Simulation summary

With transition-state theory on HSE06-D3(BJ)//r2SCAN+rVV10, we obtain for the reaction GeH4(g) + H* → GeH3* + H2(g) (exchange with a surface group; the molecule's Ge atom gives one of its own H atoms to the leaving group, and takes the surface's) at a surface Si atom on H-terminated Si(001)-(2×1) under +1.5% biaxial strain (2.44 nm² slab cell) (remark: not checked against measurements; a lower path may exist) a log k (base 10, s⁻¹) referenced to the adsorbed state, T = 800 °C of 3.7. Calculations on the reaction O-MoCl4* + H2O → O-MoCl3(OH)* + HCl (co-reactant's ligand exchange; following O-H* + MoCl5 → O-MoCl4* + HCl; the grafted Mo is bonded to one O of the surface) on low-cristobalite SiO2(101) with 4.9 single silanol groups per square nanometre (1.63 nm² slab cell) with transition-state theory on HSE06-D3(BJ)//r2SCAN+rVV10 (remark: r2SCAN+rVV10 missed its lab check on barriers; a lower path may exist; the products lie above the transition state) yield a log k (base 10, s⁻¹) referenced to the adsorbed state, T = 400 °C of 5.8. With transition-state theory on RPBE//r2SCAN+rVV10, we obtain for the reaction Ge (adatom) + Si (top layer) → Ge (top layer) + Si (adatom) (an adatom's exchange into the top layer) on clean (2×1)-reconstructed Si0.5Ge0.5(001) under −2.0% epitaxial strain, matched to Si (2.36 nm² slab cell) (remark: not checked against measurements; one random arrangement of the alloy) a log10 of the rate coefficient for crossing the barrier, in s⁻¹, at 400 °C of 4.8, a log10 of the rate coefficient for crossing the barrier, in s⁻¹, at 600 °C of 6.7, a log10 of the rate coefficient for crossing the barrier, in s⁻¹, at 800 °C of 7.9 and a log10 of the rate coefficient for crossing the barrier, in s⁻¹, at 1000 °C of 8.7.